Calculated properties

Formula & Symmetry & Method & Compression modulus [GPa] \\
\hline
tetragonal WGeSi & I4mm & MACE-MPA-0 (machine-learned potential) & 214 \\
Ti2VC3 & P-3m1 & DFT-PBEsol & 288 \\
tetragonal CaSc$_2$Rh$_3$ & P4/mmm & PET-OMat-S (machine-learned potential) & 101 \\
rhombohedral PtNiSi$_4$ & R$\bar{3}$m & DFT (r2SCAN) & 162 \\
tetragonal NaPtAgGe$_2$ & I$\bar{4}$m2 & DFT-PBEsol & 75 \\
A15 Zr3Au & Pm-3n & DFT-PBEsol & 130 \\
rhombohedral InGa$_4$AsBi$_4$ & R3m & PET-OMat-S (machine-learned potential) & 35 \\
tetragonal ScCdPt$_2$In$_2$ & P$\bar{4}$m2 & PET-OMAD-S (machine-learned potential) & 97 \\